Computed values

## VW in Cmmm
r2SCAN meta-GGA results
D_calc: 13.36 g/cm³
energy above the lowest-energy combination of other phases: 14 meV/atom
crystal binding energy relative to isolated atoms: 6.39 eV per atom
electronic DOS g(EF): 0.94 per eV per atom

## La7InTa8O8N16 in Cm
HSE06 hybrid DFT results
D_calc: 9.11 g/cm³
energy above the lowest-energy combination of other phases: 86 meV/atom

## Ag2InGaO4 in P-3m1
r2SCAN meta-GGA results
D_calc: 7.22 g/cm³
energy above the lowest-energy combination of other phases: 47 meV/atom
crystal binding energy relative to isolated atoms: 4.06 eV per atom

## Mg2CdZn2S5 in P1
r2SCAN meta-GGA results
D_calc: 3.44 g/cm³
energy above the lowest-energy combination of other phases: 17 meV/atom
crystal binding energy relative to isolated atoms: 3.42 eV per atom

## Sc4S in R-3m
r2SCAN meta-GGA results
D_calc: 3.08 g/cm³
energy above the lowest-energy combination of other phases: 63 meV/atom
crystal binding energy relative to isolated atoms: 4.60 eV per atom
electronic DOS g(EF): 0.71 per eV per atom

## Na2SeO3 in P-3
r²SCAN+rVV10 results
D_calc: 3.53 g/cm³
crystal binding energy relative to isolated atoms: 3.85 eV per atom
measured: Na2SeO3 (monoclinic, P21/c): density = 3.4 g/cm³

## BaIrSi in P4/nmm
r²SCAN+rVV10 results
D_calc: 7.18 g/cm³
energy above the lowest-energy combination of other phases: -30 meV/atom
electronic DOS g(EF): 0.43 per eV per atom

## Mg4O(AsO4)2 in P2_1/c
r2SCAN meta-GGA results
D_calc: 3.63 g/cm³
energy above the lowest-energy combination of other phases: 24 meV/atom
crystal binding energy relative to isolated atoms: 4.86 eV per atom